First-principles data

amorphous multicomponent oxide with In, Ga and Zn cations in a mole ratio of 1:3:6, O atom (bonded to 1 In, 1 Ga and 1 Zn; 3.00 Å from the defect) at an O vacancy holding one H (charge +1; as H on metal; the missing O was bonded to 1 Ga and 3 Zn; nearest metals Zn at 1.8 Å, Zn at 1.8 Å, Zn at 2.7 Å, Zn at 2.9 Å and Ga at 2.9 Å) by LAK on r2SCAN geometries (remark: such values missed their lab check; a learned potential made the glass; includes a lasting rearrangement of the glass) → quadrupole coupling C_Q of ¹⁷O 4.14 MHz
β-Ga₂O₃, Zn replacing Ga complexed with a H interstitial, charge +1, spin 1/2, on the Ga site with 4 O at a mean 1.84 Å, about C1 symmetry, nucleus: Ga with 4 O at 1.81 to 1.86 Å, 3.3 Å from the atom with the most spin by DD-PBE0 on HSE06 geometries → quadrupole coupling eQVzz/h of ⁶⁹Ga -25.4 MHz, net spin on the atom (in its Voronoi cell) -0.002 electrons
Ga_Al at the Σ7 (321)[1̄11] STGB in fcc Al, uniaxial tensile strain along the GB normal at 0 K with fixed transverse dimensions, one gallium atom per 0.30 nm² of GB, bicrystal of 52 sites, 4.9 Å wide at its narrowest, 14 Å between GBs by r2SCAN (remark: not checked against measurements; a rearranged structure's, as its atoms slid first; usually a few % past an instability) → ideal tensile strength (the highest normal stress) 9.1 GPa
a-GaZnO (Ga:Zn = 1:5), Zn atom (neighbours O at 1.91, 1.93, 2.01 and 2.01 Å; nearest metal Zn at 2.77 Å; 2.27 Å from the defect) at interstitial H (charge +1; as a hydroxyl; nearest metals Zn at 2.3 Å, Zn at 2.5 Å, Zn at 2.5 Å, Zn at 2.6 Å and Zn at 2.7 Å) by HSE06 ΔSCF on r2SCAN geometries (remark: not checked against measurements; a learned potential made the glass; without the cell's charged background, about 0.2 eV higher per unit of positive charge) → core-level Zn 2p binding-energy shift (relative to its element's mean in the defect-free film) -0.16 eV
ferroelectric o-phase (Pca21) Hf₀.₅Zr₀.₅O₂ (001) layer between two grounded Ti-terminated TiN (111) contacts, 8 cation planes thick, ordered alloy, rock-salt TiN strained to fit the film, abrupt single-domain model, polarization counted from cubic fluorite, with Pt in place of the metal of the electrode's first plane at its top interface by PBEsol with a finer k-mesh on r2SCAN+rVV10 geometries (remark: not checked against measurements; an electrode reconstructed) → energy difference between the polarities (polarized up minus down) -2.00 J/m²
Cu₂LaSi₂ (space group No. 139) by r2SCAN with spin–orbit coupling + Boltzmann transport (remark: the same calculation in r2SCAN missed its lab check) → phonon-limited resistivity at 673 K (along a) 31.4 μΩ cm, phonon-limited resistivity at 673 K (along c) 29.5 μΩ cm, phonon-limited resistivity at 673 K (averaged over directions) 30.7 μΩ cm
a-InZnO (In:Zn = 2:1), Zn atom (with a share of the trapped electrons; neighbours O at 1.95, 1.99 and 2.13 Å; nearest metal In at 2.60 Å; 3.48 Å from the defect) at interstitial H (charge -1; as a hydroxyl; nearest metals Zn at 2.4 Å, In at 2.8 Å, In at 2.9 Å, In at 3.0 Å and In at 3.1 Å) by r2SCAN (remark: a learned potential made the glass; metals trap two of the electrons, and in HSE06 such forms are almost never as stable as charge +1) → gain of s electrons in the atom's sphere (relative to the same atom without the defect) 0.05
(0001) surface of β-Si₃N₄ with 6.0 NH₂ nm⁻² and 6.0 NH nm⁻², etch step (*N)2(*NH)SiF + HF(g) + iPrOH(g) → (*N)2SiF2···*NH2 + CH3(CH(CH3)(OH))(g) (HF adding across the Si-N back bond (to *NH), with iPrOH as the proton's relay), 1.50 nm^2 surface supercell by HSE06-D3(BJ)//r2SCAN+rVV10 (remark: r2SCAN+rVV10 missed its lab check on barriers) → activation barrier (from the adsorbed state) 1.38 eV, transition-state energy (relative to the separated reactants) 0.04 eV, reverse barrier (from the adsorbed products) 0.52 eV, overall barrier (largest rise from any state to a later one, desorption included) 1.56 eV
RuI₂(H₂O)₄⁺ (aq), octahedrally coordinated, doublet spin state by B3LYP-D4/C-PCM with no outer waters → bond length from Ru to I 2.753 Å, bond length from Ru to water 2.042 Å
outward N diffusion at NiSi₂(111) (Si-terminated), N adlayer at 5.9 at./nm² (3 at./cell), only the most weakly held atom starting below the surface, from its energetically preferred site within a depth of 2.58 Å to its preferred surface site by r2SCAN+rVV10 on rescaled rev-vdW-DF2 geometries (remark: not checked against measurements; the layer reconstructs the surface, and other reconstructions may be lower; a whole plane shifted sideways, so it may depend on the slab's size; the saddle leads to a state with a displaced host atom) → overall barrier (without zero-point energy) 1.28 eV
ferroelectric orthorhombic HfO₂, In replacing Hf, charge +1, spin 1, about C1 symmetry, nucleus: Hf with 7 O at 2.04 to 2.21 Å, 2.18 Å from the atom with the most spin by HSE06 (remark: a lower, rearranged state exists; the electron may be partly the host's own; the isotropic part lacks core polarization) → principal ¹⁷⁷Hf hyperfine value (smallest in size) -9.15 MHz, principal ¹⁷⁷Hf hyperfine value (middle in size) -9.79 MHz, principal ¹⁷⁷Hf hyperfine value (largest in size) -10.5 MHz
amorphous multicomponent oxide with In, Ga and Zn cations in a mole ratio of 2:1:1, O atom (bonded to 2 In, 1 Ga and 1 Zn; 2.60 Å from the defect) at an O vacancy holding one H (charge +1; as H on metal; the missing O was bonded to 1 In and 2 Ga; nearest metals Ga at 1.7 Å, Ga at 2.2 Å, In at 2.3 Å, In at 3.0 Å and Zn at 3.4 Å) by r2SCAN (remark: such values missed their lab check; a learned potential made the glass; the sign means little, as η is near 1) → quadrupole coupling C_Q of ¹⁷O -3.19 MHz, field-gradient asymmetry η 0.92
Si, substitutional Au dopant complexed with a substitutional S dopant, charge 0, spin 1/2, about Cs symmetry, nucleus: S with 3 Si at 2.31 Å and 1 Au at 2.77 Å, part of the defect, 2.77 Å from the atom with the most spin by DD-PBE0 on HSE06 geometries → quadrupole coupling eQVzz/h of ³³S 20.8 MHz, net spin on the atom (in its Voronoi cell) 0.011 electrons
Zr₂Al₂O₇ in the amorphous state, reaction Zr-O + H2 → Zr-H + H-O of one molecule with one Zr-O bond, single reaction site picked for a low TS: breaking bond 2.23 Å, first shell of attacked Zr 7 O, first shell of leaving O 3 Zr, angles to the bond at leaving atom 87° and 146° by transition-state theory on r2SCAN+rVV10 (remark: not checked against measurements; a learned potential made the glass; other bonds change too; may be several orders of magnitude too high; the search is unsure in glasses with a metal; no tunnelling or back reaction) → log10 of the rate constant in s⁻¹ (once the molecule is beside the bond, 25 °C) 7.2, log10 of the rate per bond in s⁻¹ (in equilibrium with the gas at 1 bar, 25 °C) -12.0
amorphous multicomponent oxide with In, Ga and Zn cations in a mole ratio of 5:1:6, O atom (bonded to 2 In and 2 Zn; 3.03 Å from the defect) at an O vacancy holding one H (charge -1; as H on metal; the missing O was bonded to 3 In and 1 Zn; nearest metals Zn at 1.7 Å, In at 1.9 Å, In at 2.7 Å, Zn at 3.1 Å and In at 3.2 Å) by r2SCAN (remark: such values missed their lab check; a learned potential made the glass; metals trap two of the electrons, and in HSE06 such forms are almost never as stable as charge +1) → quadrupole coupling C_Q of ¹⁷O -2.85 MHz, field-gradient asymmetry η 0.59
4H-CSi, Mo replacing Si, 4H polytype, charge -1, spin 3/2, on the quasi-cubic site of Si, about Cs symmetry, nucleus: Si with 4 C at 1.85 to 1.91 Å, 3.06 Å from the atom with the most spin, mean of 3 alike by HSE06 (remark: the isotropic part lacks core polarization) → isotropic ²⁹Si hyperfine coupling a -17.0 MHz, axial ²⁹Si hyperfine coupling b (A∥ = a + 2b) -0.93 MHz
oxygen vacancy (V_O) in the vicinity of the Al₂O₃/Al₀.₂₅Ga₀.₇₅N(0001) interface, 4.8 Å into the amorphous Al2O3 from interface 1, the Ga face, (0001), of Al0.25Ga0.75N against Al2O3, total charge +2, reaction: H in the O vacancy + H on a nearby anion → the vacancy + H2 by HSE06 (remark: one path at one site in one model; not checked against measurements) → forward barrier 1.22 eV, reverse barrier 0.32 eV, reaction energy (final less initial state) 0.90 eV
NiAl bicrystal (CsCl structure type) with Ni atoms replaced by Mo at its Σ9 (221)[11̄0] symmetric tilt boundary, with 1.35 solute atoms per square nanometre by RPBE (remark: not checked against measurements; a lower structure may exist) → segregation energy from the same sort of site in bulk NiAl (negative if bound) (most stable site) -0.40 eV
tetragonal rutile O₂Sn, In replacing Sn complexed with N replacing O, charge +4, C1 symmetry, local vibrational mode: the 4th highest of 4, in a phonon gap by r2SCAN (remark: may lie within the host's longitudinal optical band) → share of the mode's kinetic energy (on an O 1.28 Å from the defect's N) 0.28, share of the mode's kinetic energy (on the defect's N) 0.20, share of the mode's kinetic energy (on a nearby O) 0.18, share of the mode's kinetic energy (on an O 1.26 Å from the defect's N) 0.10
alpha-Al2O3 (space group R-3c), La on Al's site next to La on Al's site, charge 0, atom: Al with 6 O at 1.83 to 2.12 Å, 4.7 Å from the defect by HSE06 ΔSCF on r2SCAN geometries (remark: such values missed their lab check, which had only other elements) → core-level Al 2p binding-energy shift (relative to the perfect crystal) 0.28 eV
Ir (space group No. 225), [001]-oriented step edge on the (110) face, non-reconstructed (320) vicinal slab, 1 ML step height, 6.8 Å terrace width by r2SCAN+rVV10 on rescaled PBEsol geometries (remark: this method missed its lab check) → step formation energy per period 312 meV, step formation energy per length 81.2 meV/Å
cubic O₃Y₂ (space group No. 206), F replacing O complexed with Si replacing Y, q = +2, 6-fold coordinated Y site, host Y–O bond lengths 2.25–2.33 Å by r2SCAN (remark: such values missed their lab check, which had only other elements) → initial-state Y 3d binding-energy shift from the perfect crystal (one atom 2.6 Å from the defect's centre) 0.80 eV, initial-state Y 3d binding-energy shift from the perfect crystal (one atom 2.7 Å from the defect's centre, the lower in value of 2 sorts there) 0.86 eV, initial-state Y 3d binding-energy shift from the perfect crystal (one atom 2.7 Å from the defect's centre, the higher in value of 2 sorts there) 1.01 eV, initial-state Y 3d binding-energy shift from the perfect crystal (one atom 4.1 Å from the defect's centre) 0.83 eV, initial-state Y 3d binding-energy shift from the perfect crystal (one atom 4.4 Å from the defect's centre) 0.83 eV
initially bare TiN(100), then modified (N replaced by 2 O: 11.2 per nm²), recoil ejection of Ti from the surface, kick along the outward normal to the Ti atom, which has 5 Ti-O bonds to the surface and lies 0.44 Å below the highest atom, 0.71 nm² cell at 0 K, one trajectory after a recoil of 11.6 eV by r2SCAN molecular dynamics → rise of the Ti (at 90.08 fs) 3.55 Å, rise of the Ti (at 118.15 fs) 4.02 Å, rise of the Ti (at 157.45 fs) 4.53 Å
Cl-covered Ge(110), neutral Al atom on Ge's site, 1.36 nm² cell by r2SCAN+rVV10 (remark: includes the strain of a crowded layer) → mean length of the Al atom's bonds to the host (in the top atomic layer) 2.50 Å, mean length of the Al atom's bonds to the host (in the second atomic layer) 2.46 Å, mean length of the Al atom's bonds to the host (in the third atomic layer) 2.46 Å, mean length of the Al atom's bonds to the host (in the fourth atomic layer) 2.46 Å, mean length of the Al atom's bonds to the host (in the sixth atomic layer) 2.45 Å
a-GaZnO (Ga:Zn = 5:1), Ga atom (bonded to 4 O; 2.84 Å from the defect) at an O vacancy holding one H (charge +1; as H on metal; the missing O was bonded to 2 Ga and 1 Zn; nearest metals Ga at 1.7 Å, Zn at 2.0 Å, Ga at 2.5 Å, Ga at 2.8 Å and Ga at 3.2 Å) by r2SCAN (remark: such values missed their lab check; a learned potential made the glass) → quadrupole coupling C_Q of ⁷¹Ga 24.8 MHz, field-gradient asymmetry η 0.44
bond cleavage in adsorbed CH₃CCH₂ yielding CH₂CCH₂* + H* on the Mo/Si termination of tetragonal MoSi₂(110) by RPBE//rev-vdW-DF2 → activation barrier from the adsorbed reactant 0.29 eV
gaseous Si(SiMe3)F3, name: trifluoro(trimethylsilyl)silane by CCSD(T)//ωB97X-D3(BJ) (remark: not checked against measurements; the ion is at best metastable; a dipole-bound anion wouldn't show in this basis) → adiabatic electron affinity -0.51 eV
N₂* on Si/Ti-terminated Ti₅Si₃(0001) by RPBE//rev-vdW-DF2 (remark: the same calculation in rev-vdW-DF2 missed its lab check on binding energies; the program warned about an electronic state) → harmonic free energy of adsorption at 10 Pa (200 °C) -0.30 eV, harmonic free energy of adsorption at 10 Pa (300 °C) -0.05 eV, harmonic free energy of adsorption at 10 Pa (400 °C) 0.20 eV
supported Co_5 cluster on bare hex-La₂O₃(0001), prior to any reaction with the substrate by rev-vdW-DF2 (remark: the same calculation in r2SCAN+rVV10 missed its lab check) → energy of the heaped or upright form less the flat-lying form -0.50 eV
amorphous multicomponent oxide with In, Ga and Zn cations in a mole ratio of 1:4:1, O atom (bonded to 3 Ga; 2.58 Å from the defect) at interstitial H (charge -1; as H on metal; nearest metals Ga at 1.8 Å, In at 1.9 Å, Ga at 2.8 Å, Ga at 3.0 Å and Zn at 3.2 Å) by r2SCAN (remark: such values missed their lab check; a learned potential made the glass; usually not the lowest form at this charge) → quadrupole coupling C_Q of ¹⁷O 6.26 MHz, field-gradient asymmetry η 0.27
AlN, C replacing N complexed with Zr replacing Al, charge -1, spin 1/2, about Cs symmetry, nucleus: N with 4 Al at 1.89 to 1.91 Å, 3.52 Å from the atom with the most spin by HSE06 (remark: rough, as it's sensitive to the k-mesh) → isotropic ¹⁴N hyperfine coupling a 4.42 MHz, axial ¹⁴N hyperfine coupling b (A∥ = a + 2b) 0.23 MHz
unpassivated CoO(100) surface, reaction CoCl2* + PMe3(g) → CoCl2(PMe3)* at a top Co atom (originally bonded to 5 O), 1.42 nm^2 surface supercell by RPBE//r2SCAN+rVV10 (remark: not checked against measurements; includes a rearrangement of the surface) → reaction energy of the ligand's uptake -0.45 eV